According to a learned potential, NaLi2GaP2 (I-42d) (pair: Li Na) has a lowest two-atom swap energy from a machine-learned potential of 0.10 eV and a ΔE of the lowest-energy competing ordering in a small cell (machine-learning potential) of 4 meV per atom.
At the a learned potential level, TaVCoB5 (Cmcm) (pair: Ta V) shows a lowest two-atom swap energy from a machine-learned potential of -0.36 eV and a ΔE of the lowest-energy competing ordering in a small cell (machine-learning potential) of -24 meV per atom.